Calculated properties

With HSE06, we obtain for RbKNaP in P63mc an a of 5.251 angstrom, a c-axis lattice parameter of 10.88 angstrom, a crystal density of 2.282 g/cm3 and an average nearest-neighbor distance ⟨dNN⟩ of 3.257 angstrom.
With BEEF-vdW, we obtain for orthorhombic TaSc2N3O in Immm a computed bandgap of 0.24 eV.
Calculations on Cr5Te6Se2 in C2/m with r2SCAN (remark: doubtful: it includes the strain energy of another functional's geometry) yield a formation energy per atom of -0.51 eV per atom.
With PBEsol, we obtain for rhombohedral Zr4C2NO in R-3m a volume per atom of 12.3 A^3/atom.
Calculations on rhombohedral Hf7Pb2O16 in R-3 (shear strain of +1.8% between the [1-100] and [0001] directions) with PET-MAD-S 1.6 (machine-learned potential) yield an E_strain of 1.162 meV per atom and a shear stress σs of 1.659 GPa.
With PBEsol, we obtain for rhombohedral Ge in R-3m a density of states within about 0.2 eV of the Fermi energy of 0.465 states/eV per atom and a Fermi velocity averaged over the Fermi surface of 14.21 10⁵ m/s.
With HSE06, we obtain for ScAl3N4 in R3m a computed Eg (direct) of 4.497 eV.
With PBEsol, we obtain for tetragonal NiPdPt2Fe2 in P4mm a computed bandgap of 0.00 eV.
Calculations on hexagonal SnFe3Te2 in P6_3/mmc with rVV10 (remark: without LO-TO splitting) yield a highest optical phonon frequency at Γ of 283 cm^-1.
With MACE-MPA-0 (machine-learned potential), we obtain for orthorhombic Al2AgPd6 in Fmmm (at the lattice parameters of Pd6CuAl2) a bulk modulus of 185 GPa.
Calculations on Y4SeTe2 in R-3m with r2SCAN yield a formation energy per atom of -1.44 eV per atom.
With r2SCAN+rVV10, we obtain for trigonal CdB2O3F2 in P31m a reciprocal of the direction-averaged inverse hole effective mass of 1.738 mₑ.
Calculations on Sc3NiZn2 in P-3m1 (at 3 GPa) with PET-MAD-S 1.6 (machine-learned potential) yield a volume per atom of 16.9 A^3/atom.
With EV93, we obtain for monoclinic Ta2S5 in C2/c an effective mass of electrons of 0.31 mₑ.
With r2SCAN, we obtain for orthorhombic Pt3Ni4 in Imm2 (remark: doubtful: it includes the strain energy of another functional's geometry) a formation energy per atom of -0.06 eV per atom.
Calculations on hexagonal CdCsCO3F in P-6m2 with HSE06@PBE yield a computed Eg (direct) of 3.192 eV.